{"formula": "Y:Hf0.5Zr0.5O2 in the antipolar Pbca phase, 12.5 cation% Y, with compensating V_O on 3.12% of O sites", "case": "lattice-matched to the polar phase's (001) plane under +2% biaxial strain, own minimum-energy orientation, cation disorder from a single Hf14Zr14Y4O62 SQS", "xc": "r2SCAN+rVV10", "average effective coordination number of O": 3.4, "mean bond distance of O to its bonded neighbours [Å]": 2.154}
{"formula": "polar Pca2₁ Hf0.75Zr0.25O2 containing Ba on 6.25% of cation sites together with compensating O-site vacancies on 3.12% of O sites", "case": "fully relaxed Hf23Zr7Ba2O62 supercell, one special quasi-random structure", "xc": "r2SCAN+rVV10", "average effective coordination number of O": 3.2, "mean bond distance of O to its bonded neighbours [Å]": 2.129}